DFT results

## WC-type molybdenum mononitride(11-20) surface [P-6m2], 8.5 Å slab
r²SCAN results
remark: doubtful: it includes the strain energy of another functional's geometry
γ_surf: 2.03 J/m^2

## germanium(111) surface, 13.1 Å film with H-terminated surfaces
GGA-PBEsol results
electron affinity: 4.06 eV

## brucite MgH2O2 [P-3m1], sheet, 1 layer
PBE+D3(BJ) results
heat of formation: -1.72 eV atom⁻¹

## MoSSe [P-6m2], P_{Se} center (site 1 of 2), on 1 of 12 sublattice sites
MACE-MPA-0+D3(BJ) (machine-learned potential) results
substitution energy: 1.12 eV

## Pb8SeS3Te4 [I4/mmm]
LDA results
remark: doubtful: it includes the strain energy of another functional's geometry
mixing enthalpy with respect to P4/mmm Pb2SeTe and P4/mmm Pb2STe: -0.671 meV atom⁻¹

## SiGe(100) surface [Pmma], 9.8 Å film with H-terminated surfaces
HSEsol results
theoretical direct gap Eg,dir: 1.681 eV

## CuTaS3(001) surface [Pnma], 5.8 Å slab
HSE results
ionization potential (IP): 6.09 eV

## vanadium dioxide(R)
GGA-PBEsol results
lattice constant a: 4.540 Å
unit-cell parameter c: 2.807 Å
density: 4.762 g cm⁻³
mean NN distance: 1.907 Å
minimum nearest-neighbour distance: 1.907 Å
measured: a = 4.54 Å (rutile, X-ray diffraction), density 4.65 g/cm³ (C4 (rutile type))

## Mg3ZnO4 [Pm-3m], Cu_{Zn} center, on 1 of 4 sublattice sites
HSE results
remark: doubtful
net spin magnetic moment per cell: 1 μ_B
largest on-site spin moment: 0.673 μ_B

## IrPdGe [P4/nmm]
GGA-PBEsol results
remark: without LO-TO splitting
highest phonon wavenumber at q = 0 (without LO–TO splitting): 285 cm^-1

## Al2MnCu [P4/mmm], (110) surface, 7.9 Å film
GGA-PBEsol results
mean NN distance: 2.526 Å
vertical distance between the film's topmost and bottommost nuclei: 6.120 Å
minimum nearest-neighbour distance: 2.498 Å

## TiNbSi2 [Immm]
PET-MAD-S 1.6 (machine-learned potential) results
volume: 15.1 A^3/atom

## rhombohedral bismuth selenide, 2D sheet, number of layers: 2
LDA results
electron affinity: 5.45 eV

## ZrCuSiAs [P4/nmm], Cu_{Si}× center, supercell size: 32 atoms, reference: pure elements
GGA-PBEsol results
formation energy E_f: 0.98 eV

## LaYScTl9 [P3m1]
WC results
D(E) averaged from about 0.4 eV below to about 0.4 eV above EF: 0.536 states/eV per atom

## Bi3SbTe6, 2D sheet
HSE03 results
theoretical widest band gap in the vicinity of the Fermi level: 1.163 eV
theoretical gap between the highest occupied and lowest unoccupied levels: 1.163 eV